PBEsol on HSE06 geometries gives an O vacancy with added 2 F (charge 0; 5.3 Å into the amorphous SiO2 from the interface; nearest its centre are O at 1.4 Å, Si at 1.9 Å and O at 2.0 Å) in a stack of amorphous SiO2 on amorphous InGaZnO4 (model 2) (remark: atoms' shifts narrowly missed their lab check; one small model of the interface) a defect-induced initial-state O 1s core-level shift for one atom 4.4 Å from the defect center of 0.08 eV, a defect-induced initial-state O 1s core-level shift for one atom 4.7 Å from the defect center of 0.11 eV, a defect-induced initial-state Si 2p core-level shift for one atom 5.1 Å from the defect center of 0.13 eV, a defect-induced initial-state O 1s core-level shift for one atom 5.6 Å from the defect center of -0.25 eV, a defect-induced initial-state O 1s core-level shift for one atom 5.9 Å from the defect center of 0.05 eV and a defect-induced initial-state O 1s core-level shift for one atom 6.0 Å from the defect center of 0.04 eV. PBEsol on HSE06 geometries gives an O vacancy (charge 0; 1.3 Å into the amorphous SiO2 from the interface; nearest its centre are O at 1.8 Å, Si at 2.6 Å and O at 2.6 Å) in a stack of a-SiO₂/(2̄01) β-Ga₂O₃ heterostructure (remark: atoms' shifts narrowly missed their lab check; one small model of the interface) a defect-induced initial-state O 1s core-level shift for one atom 1.8 Å from the defect center of -2.10 eV, a defect-induced initial-state Si 2p core-level shift for one atom 2.6 Å from the defect center of -1.79 eV, a defect-induced initial-state O 1s core-level shift for one atom 2.6 Å from the defect center of 0.30 eV, a defect-induced initial-state Si 2p core-level shift for one atom 2.9 Å from the defect center of 0.25 eV, an initial-state O 1s BE shift due to the defect for the atom with the 3rd highest of 3 distinct values 3.0 Å from its center of -0.74 eV and a defect-induced O 1s BE shift without final-state effects (one atom 3.0 Å from the defect center, 2nd highest signed value of the 3 site types there) of -0.59 eV. PBEsol on r2SCAN geometries predicts that N on O's site (4.0 Å into the orthorhombic Hf0.5Zr0.5O2 from the electrode's outer plane that the polarization points towards; nearest its centre are N at 0.0 Å, Hf at 2.0 Å and Zr at 2.1 Å) in a stack of orthorhombic Hf₀.₅Zr₀.₅O₂ slab between the (111) surfaces of two TiN electrodes, with a further 5.6 O atoms per square nanometre (remark: atoms' shifts narrowly missed their lab check; one small model of the interface; the oxide has a head-to-head domain wall) has a defect-induced initial-state O 1s binding-energy shift for one atom 2.6 Å from the defect center (lower-valued of 2 site types at that distance) of -0.11 eV, an initial-state ΔBE(O 1s) due to the defect (single atom, higher ΔBE of 2 site types 2.6 Å from defect center) of 0.00 eV, a defect-induced initial-state O 1s core-level shift for one atom 2.7 Å from the defect center of -0.04 eV, a defect-induced initial-state O 1s core-level shift for one atom 2.8 Å from the defect center of -0.01 eV, a defect-induced initial-state O 1s core-level shift for one atom 3.2 Å from the defect center of -0.05 eV and a defect-induced ΔEB(O 1s) (initial state, averaged over 2 atoms 3.3 Å from the defect center) of -0.08 eV. PBEsol on HSE06+D3(BJ) geometries predicts that interstitial H (charge -1; 1.2 Å into the amorphous HfO2 from the interface; nearest its centre are H at 0.0 Å, Hf at 1.9 Å and O at 2.6 Å) in a stack of amorphous HfO2 on monolayer WSe2 (remark: atoms' shifts narrowly missed their lab check; one small model of the interface) has a defect-induced initial-state O 1s core-level shift for one atom 3.5 Å from the defect center of -0.41 eV, a defect-induced initial-state O 1s core-level shift for one atom 3.6 Å from the defect center of -0.32 eV, a defect-induced initial-state O 1s core-level shift for one atom 3.8 Å from the defect center of -0.19 eV, a defect-induced initial-state O 1s core-level shift for one atom 3.9 Å from the defect center of -0.20 eV, a defect-induced ΔEB(Se 3d) (initial state, averaged over 2 atoms 4.0 Å from the defect center) of -0.12 eV and a defect-induced initial-state Hf 4f core-level shift for one atom 4.0 Å from the defect center of -0.34 eV. PBEsol on HSE06 geometries predicts that an O vacancy (charge 0; 0.4 Å into the orthorhombic Hf0.5Zr0.5O2 from the interface; nearest its centre are Si at 1.3 Å, Hf at 2.0 Å and Zr at 2.3 Å) in a stack of orthorhombic Hf0.5Zr0.5O2(100) on amorphous SiO2 (remark: atoms' shifts narrowly missed their lab check; one small model of the interface; the alloy is an ordered stand-in) has a defect-induced initial-state O 1s core-level shift for one atom 3.4 Å from the defect center of 0.00 eV, a defect-induced initial-state O 1s core-level shift for one atom 3.5 Å from the defect center of -0.03 eV, a defect-induced initial-state Si 2p core-level shift for one atom 3.6 Å from the defect center of -0.11 eV, a defect-induced initial-state O 1s core-level shift for one atom 3.6 Å from the defect center of -0.11 eV and a defect-induced initial-state Si 2p core-level shift for one atom 3.8 Å from the defect center of -0.02 eV. PBEsol on HSE06 geometries predicts that a Si dangling bond (backed by three O) with added F (charge 0; 4.6 Å into the amorphous SiO2 from the interface; nearest its centre are F at 0.8 Å, Si at 0.8 Å and O at 2.0 Å) in a stack of SiO₂-on-silicon system with (110) substrate orientation (remark: atoms' shifts narrowly missed their lab check; one small model of the interface) has a defect-induced initial-state O 1s core-level shift for one atom 4.0 Å from the defect center of -0.03 eV, a defect-induced initial-state O 1s binding-energy shift for one atom 4.2 Å from the defect center (lower-valued of 2 site types at that distance) of -0.04 eV and an initial-state ΔBE(O 1s) due to the defect (single atom, higher ΔBE of 2 site types 4.2 Å from defect center) of 0.05 eV. PBEsol on r2SCAN geometries predicts that interstitial O (1.3 Å outside the electrode's outer plane; nearest its centre are O at 0.0 Å, Al at 1.8 Å and W at 2.0 Å) in a stack of sandwich of non-crystalline Al₂O₃ between tungsten (110) slabs enriched in oxygen by 6.2 atoms per nm² (remark: atoms' shifts narrowly missed their lab check; one small model of the interface; the stack has a lower, rebuilt form) has a defect-induced initial-state O 1s core-level shift for one atom 3.5 Å from the defect center of 0.16 eV, a defect-induced initial-state W 4f core-level shift for one atom 3.5 Å from the defect center of -0.03 eV, a defect-induced initial-state W 4f core-level shift for one atom 3.6 Å from the defect center of 0.06 eV and a defect-induced initial-state Al 2p core-level shift for one atom 3.8 Å from the defect center of -0.02 eV. PBEsol on HSE06 geometries predicts that an O vacancy (charge 0; 0.6 Å into the amorphous SiO2 from the interface; nearest its centre are Si at 1.3 Å, Hf at 1.9 Å and O at 2.1 Å) in a stack of monoclinic HfO2(001) on amorphous SiO2 (remark: atoms' shifts narrowly missed their lab check; one small model of the interface) has a defect-induced initial-state O 1s binding-energy shift for one atom 2.8 Å from the defect center (lower-valued of 2 site types at that distance) of -0.10 eV, a defect-induced O 1s core-level binding energy shift (initial-state approximation, mean of 2 atoms at 2.8 Å from the defect centre, higher-valued of 2 groups there) of 0.15 eV, a defect-induced initial-state Si 2p core-level shift for one atom 3.1 Å from the defect center of 0.06 eV, a defect-induced initial-state O 1s core-level shift for one atom 3.6 Å from the defect center of 0.05 eV, a defect-induced initial-state Hf 4f core-level shift for one atom 3.6 Å from the defect center of -0.13 eV and a defect-induced initial-state Si 2p core-level shift for one atom 3.7 Å from the defect center of -0.05 eV. PBEsol on HSE06+D3(BJ) geometries gives an O vacancy (charge +2; 5.1 Å into the amorphous HfO2 from the interface; nearest its centre are O at 1.9 Å, O at 2.0 Å and Hf at 2.2 Å) in a stack of a-HfO₂/ML-MoS₂ (remark: atoms' shifts narrowly missed their lab check; one small model of the interface; includes a wider rearrangement of the stack) a defect-induced initial-state O 1s core-level shift for one atom 1.9 Å from the defect center of 0.59 eV, a defect-induced initial-state O 1s core-level shift for one atom 2.0 Å from the defect center of 0.39 eV, a defect-induced initial-state Hf 4f core-level shift for one atom 2.2 Å from the defect center of 0.38 eV, a defect-induced initial-state O 1s core-level shift for one atom 2.3 Å from the defect center of 0.63 eV, a defect-induced initial-state Hf 4f core-level shift for one atom 2.3 Å from the defect center of 0.33 eV and a defect-induced initial-state O 1s binding-energy shift for one atom 2.4 Å from the defect center (lower-valued of 2 site types at that distance) of 0.24 eV. PBEsol on HSE06 geometries gives a Ga dangling bond (backed by two As and one O) with added Cl (charge 0; 0.1 Å into the In0.5Ga0.5As from the interface; nearest its centre are Cl at 1.1 Å, Ga at 1.1 Å and O at 2.6 Å) in a stack of Al2O3 on cation-terminated In0.5Ga0.5As(001) (remark: atoms' shifts narrowly missed their lab check; one small model of the interface; the alloy is an ordered stand-in) a defect-induced initial-state O 1s core-level shift for one atom 3.5 Å from the defect center of -0.06 eV, a defect-induced initial-state Al 2p core-level shift for one atom 3.7 Å from the defect center of 0.00 eV, a defect-induced initial-state O 1s core-level shift for one atom 3.9 Å from the defect center of -0.19 eV, a defect-induced initial-state In 3d core-level shift for one atom 3.9 Å from the defect center of -0.06 eV, a defect-induced initial-state O 1s core-level shift for one atom 4.0 Å from the defect center of -0.03 eV and a defect-induced initial-state Al 2p core-level shift for one atom 4.2 Å from the defect center of -0.09 eV.